## PrZn5 (P6/mmm)
r2SCAN results
abs. cross section per particle volume (small sphere in water, 400–700 nm): 11 μm²/μm³
abs. cross section per particle volume (small sphere in water, 700–1350 nm): 5.2 μm²/μm³

## Sc2Pt6B (R-3m)
r2SCAN results
abs. cross section per particle volume (small sphere in water, 400–700 nm): 11 μm²/μm³
abs. cross section per particle volume (small sphere in water, 700–1350 nm): 3.1 μm²/μm³

## La2InTe (Pmmm)
r2SCAN+rVV10 results
abs. cross section per particle volume (small sphere in water, 400–700 nm): 23 μm²/μm³
abs. cross section per particle volume (small sphere in water, 700–1350 nm): 11 μm²/μm³

## Sr2RhIr3Ge4 (P-4m2)
r2SCAN results
abs. cross section per particle volume (small sphere in water, 400–700 nm): 22 μm²/μm³
abs. cross section per particle volume (small sphere in water, 700–1350 nm): 5.1 μm²/μm³

## Mg5In (Cm)
r2SCAN results
abs. cross section per particle volume (small sphere in water, 400–700 nm): 4.7 μm²/μm³
abs. cross section per particle volume (small sphere in water, 700–1350 nm): 1.2 μm²/μm³

## Sc2ZrAgO (P4/mmm)
r2SCAN results
abs. cross section per particle volume (small sphere in water, 400–700 nm): 20 μm²/μm³
abs. cross section per particle volume (small sphere in water, 700–1350 nm): 5.6 μm²/μm³

## Zn3Al12Ge (P4/mmm)
r2SCAN results
abs. cross section per particle volume (small sphere in water, 400–700 nm): 3.0 μm²/μm³
abs. cross section per particle volume (small sphere in water, 700–1350 nm): 1.0 μm²/μm³

## SrMg4Si2 (P4_2/mnm)
r2SCAN results
abs. cross section per particle volume (small sphere in water, 400–700 nm): 13 μm²/μm³
abs. cross section per particle volume (small sphere in water, 700–1350 nm): 4.5 μm²/μm³